Calculated properties

DFT-PBE run on orthorhombic HoNiSn₄ in Cmmm finished: volume = 23.5 Å^3/atom